(112̄0) rhombohedral K₄ZnP₂ surface in R3̄m, no. 166, 11.3 Å film / HSE06@PBE / theoretical E_gap: 1.15 eV
monoclinic BaSr₂Ca₃Hg₄ in Pm, no. 6 / r²SCAN / theoretical E_gap: 0.00 eV